beta-germanium(IV) selenide by r²SCAN+rVV10 -> net magnetic moment 0.00 μB/atom
tetragonal BeIn$_2$SiN$_4$ in I-42m, #121 by r²SCAN -> net magnetic moment 0.00 μB/atom
monoclinic Mg$_3$Ti$_9$O$_{20}$ in Cm, #8 by PBEsol (remark: the magnetic order is undecided) -> net magnetic moment 0.03 μB/atom
TaSbO4 in Pnna by r²SCAN -> net magnetic moment 0.00 μB/atom
Tm5IrSb2 in Pbam by r²SCAN+rVV10 (remark: 4f moments left out) -> net magnetic moment 0.00 μB/atom
NaMg2Si3O8(OH) in P-1 by r²SCAN -> net magnetic moment 0.00 μB/atom
monoclinic Pt$_3$BiSbSe$_2$ in C2/m, #12 by r²SCAN -> net magnetic moment 0.00 μB/atom
orthorhombic Ti$_2$TaC$_3$ in Pnma, #62 by r²SCAN -> net magnetic moment 0.00 μB/atom
tetragonal Mg$_3$Pd$_4$Si in I4/mmm, #139 by r²SCAN+rVV10 -> net magnetic moment 0.00 μB/atom
triclinic YTi$_7$Si$_8$O$_{28}$ in P1, #1 by r²SCAN+U -> net magnetic moment 0.07 μB/atom
TmTaGe in P4/nmm by r²SCAN (remark: 4f moments left out) -> net magnetic moment 0.21 μB/atom
rhombohedral Y$_3$Rh$_5$Ga$_2$ in R-3m, #166 by r²SCAN -> net magnetic moment 0.00 μB/atom
CoGa2 in P4/mmm by r²SCAN (remark: the magnetic order is undecided) -> net magnetic moment 0.02 μB/atom
wurtz-stannite Ag$_2$CdGeS$_4$ by r²SCAN -> net magnetic moment 0.00 μB/atom
hexagonal Bi$_2$Si$_3$O$_9$ in P6$_3$/m, #176 by r²SCAN -> net magnetic moment 0.00 μB/atom
orthorhombic AgHgBr$_3$ in Cmc2$_1$, #36 by r²SCAN+D4 -> net magnetic moment 0.00 μB/atom